At the GGA-PBEsol level, polar orthorhombic (Pca21) HfO2 with Mg on 3.12% of the cation sites and compensating vacancies on 1.56% of the O sites (clamped to the polar phase's (111) plane at +1% biaxial strain, in its own lowest orientation, one quasi-random Hf31MgO63 cell) (remark: not checked against measurements) shows a relative energy with respect to the ferroelectric Pca2_1 film of 0.0 meV per formula unit.
According to r2SCAN+rVV10, the band of the rock of CH3 bonded to Si (the 2nd highest in wavenumber of 3 such; one mode per cell) at the reacting site after the step N-H* + SiMe3Cl → N-SiMe2Cl* + CH4 on β-Si3N4(0001) with 6.0 NH2 and 6.0 NH per nm² (1.5 nm² cell) (remark: the product may have lower forms) has a relative weight of the specified vibration in the band of 78 %.
At the transition-state theory on ωB97M-V//r2SCAN+rVV10 level, the reaction C6H11O* + H2O → C6H12O + OH* at a full inhibitor layer of 3-hexyne (bound by hexyne + H* → C6H11*; 2.5 per nm²) on amorphous HfO2 with 6.7 OH per nm² (1.19 nm² cell, gas at 10 Pa) (remark: r2SCAN+rVV10 missed its lab check on layers' densities and losses; one patch of a glass that a learned potential made) shows a log10 of the net rate per site in s⁻¹ at 150 °C, for this reaction in the absence of competing ones of -0.3, a log10 of the net rate per site in s⁻¹ at 250 °C, for this reaction in the absence of competing ones of 0.9, a log10 of the net rate per site in s⁻¹ at 350 °C, for this reaction in the absence of competing ones of 1.2 and a log10 of the net rate per site in s⁻¹ at 450 °C, for this reaction in the absence of competing ones of 1.2.
According to HSE06 on r2SCAN geometries, a Ga atom (bonded to 4 O; 3.69 Å from the defect) at an O vacancy holding two H (charge 0; as two H on metals; the missing O was bonded to 2 In and 1 Zn; nearest metals In at 2.1 Å, In at 2.5 Å, Zn at 2.5 Å, Zn at 2.6 Å and Zn at 3.7 Å) in low-density a-InGaZnO4 model with ρ = 4.75 g·cm⁻³ (remark: such values missed their lab check; a learned potential made the glass) has a ⁷¹Ga quadrupole coupling constant (C_Q) of 10.4 MHz.
According to r2SCAN-D4//ωB97X-D3(BJ), the reaction SiF(SH)(g) → Si(SH)(g) + F(g) (remark: not checked against measurements) has a bond strength (BDE, 0 K) of 6.01 eV.
According to r2SCAN-D4//PBE0-D3(BJ), the gas-phase reaction PhEt → cyclo[C(CH2)CHCHCHCHCH] + CH3 (PhEt: ethylbenzene) has a molar reaction enthalpy at 298 K of 286.4 kJ/mol.
According to ωB97M-V//r2SCAN+rVV10, the reaction Mn* + Zn(CH3)2(g) → [1 Zn in Mn's place]* + Mn(CH3)2(g) at a top Mn atom (originally bonded to 5 O) on clean MnO(100) (cell area 1.35 nm²) (remark: not checked against measurements) has an energy of reaction for the conversion of 2.23 eV.
At the LAK on r2SCAN geometries level, an In atom (neighbours O at 2.04, 2.04, 2.11 and 2.22 Å; nearest metal Zn at 2.96 Å; 2.32 Å from the defect) at an O vacancy (charge +1; the missing O was bonded to 2 In and 1 Zn; nearest metals Zn at 1.8 Å, In at 2.2 Å, In at 2.3 Å, Zn at 3.2 Å and Zn at 3.3 Å) in amorphous In-Zn mixed oxide with a molar In-to-Zn ratio of 1:3 (remark: a learned potential made the glass; it may ionize in a larger cell; this form is never the stable one in HSE06) shows a s-orbital spin population in the atom's PAW sphere of 0.003 electrons, an atomic p spin population (PAW sphere) of 0.005 electrons and a d contribution to the atomic spin moment inside the PAW sphere of 0.004 electrons.
According to r2SCAN+rVV10, the reaction SiH3(g) + Cl* → SiH3Cl(g) (abstraction by a radical) at a surface Si atom that is rebonded to a step on stepped Si(001)-2x1:Cl surface, SB steps, rebonded edge structure (surface supercell of 4.73 nm²) (remark: this method missed its lab check on barriers; a barrierless path may exist; an electron probably moves on adsorption; the surface has already gained unpaired spins) has a forward reaction barrier from the adsorbed state of 0.17 eV.
At the GGA-PBEsol level, Be-doped rutile TiO2 with 1 Be replacing Ti and 2 interstitial H per 16 formula units (lowest-energy configuration in the search, zero-stress geometry, symmetry P1, a ≤ b along the parent rutile axes) (remark: the same calculation in PBEsol on the r2SCAN+rVV10 structure missed its lab check; the rutile cell is partly reconstructed; the rutile cell can't hold a distortion that may lower it) shows an a-axis high-frequency permittivity ε∞ of 6.60, an ε∞ (E ∥ b) of 6.67 and a high-frequency relative permittivity parallel to the c axis of 7.80.
At the harmonic transition-state theory on optB88-vdW//rev-vdW-DF2 level, the reaction RuCp2* + O* → Ru(cyclo[CCHCHCHCH])(Cp)* + OH* on Ru(10-15) (remark: the same calculation in rev-vdW-DF2 missed its lab check on barriers) shows a common logarithm of the rate constant of the back reaction in s⁻¹ per site, at 300 °C and unit coverages of -2.2.
At the transition-state theory on ωB97M-V//r2SCAN+rVV10 level, the reaction O-H* + AlMe2Cl → O-AlMeCl* + CH4 (first ligand exchange) on hydroxylated ZrO2 (monoclinic) (-111), 4.5 bridging OH/nm^2 (surface supercell of 1.33 nm²) (remark: r2SCAN+rVV10 missed its lab check on barriers; a lower path may exist) shows a log10 k_ads→TS (k in s⁻¹) at 100 °C of 3.8, a log10 k_ads→TS (k in s⁻¹) at 200 °C of 5.8, a log10 k_ads→TS (k in s⁻¹) at 300 °C of 7.1 and a log10 k_ads→TS (k in s⁻¹) at 400 °C of 8.0.
At the ωB97M-V//PBE0-D3(BJ) level, the gas-phase reaction Nb(nPr)F4 → NbF4 + nPr (remark: not checked against measurements) shows a ΔH_diss(298 K) of the bond of 215.0 kJ/mol, a ΔG (298 K, 1 bar) of 158 kJ/mol, a ΔG (500 K, 1 bar) of 118 kJ/mol and a ΔG (700 K, 1 bar) of 77 kJ/mol.
According to DD-PBE0 on HSE06 geometries, Hf on Si's site next to interstitial O in alpha-quartz SiO2 (P3221) (charge -1, spin 1/2, about C1 symmetry) has a spin population summed over all Hf atoms of -0.02 electrons, a spin population summed over all O atoms of 1.04 electrons and a spin population summed over all Si atoms of -0.02 electrons.
At the HSE06-D3(BJ)//r2SCAN+rVV10 with a CCSD(T) cluster correction level, the etch step (*Ge)3GeH + H2O(g) + H2O(g) → (*Ge)3Ge(OH) + H2(g) + H2O(g) (H2O replacing H, with a second H2O as the proton's relay) on Ge(111), with one H on each top Ge atom (1.25 nm² cell) (remark: r2SCAN+rVV10 missed its lab check on barriers) shows a ΔE‡ relative to the adsorbed reactants of 2.08 eV, a transition-state energy relative to the separated reactants of 1.65 eV, an activation energy of the reverse reaction starting from the adsorbed products of 1.95 eV and an overall barrier height (greatest energy of any state above any preceding one, desorption steps included) of 2.08 eV.
According to PBE0-D3(BJ), the gas-phase reaction InH2(SiH3) → InH + SiH4 (remark: not checked against measurements) has an enthalpy of activation at 298 K (one step) of 133.7 kJ/mol and a one-step entropy change on activation at 298 K and 1 bar of -31 J/(mol K).